DFT results

Compound; Space group; Functional; Remark; Formation energy [eV/atom]
Ca2BiI; #166; r²SCAN; -; -1.42
InNiSn; #129; WC; doubtful: it includes the strain energy of another functional's geometry; -0.16
Ti5Ru; #123; PET-MAD-S 1.6 (machine-learned potential); -; -0.27
Zr8HfTiGa2; I4/mmm; PBEsol; -; -0.16
Yb6NbO12; R-3; r²SCAN; doubtful: two programs disagree under PBEsol; -3.15
SrAuSb; #187; MS-PBEl; -; -0.94
WZrGe2; #187; optB88-vdW; -; -0.06
BaMgO2; #152; r2SCAN+D3(BJ); -; -2.86